Compound  Symmetry  Method  Dy site magnetic moment without 4f moments [μ_B]  Ni site magnetic moment without 4f moments [μ_B]
DyNi4Cd  F-43m, No. 216  r²SCAN  -0.04  0.21